DFT results

HfO8TiV2 (space group Cm) (-1.2% (010) biaxial strain) was studied in GGA-PBEsol, where its lattice parameter a equals 10.42 Å, its b-axis lattice constant equals 3.886 Å, its lattice parameter c equals 7.386 Å, its volumetric mass density equals 5.447 g/cm3, its mean nearest-neighbour distance equals 1.859 Å and its shortest Hf–X distance (X in the first shell) equals 1.999 Å.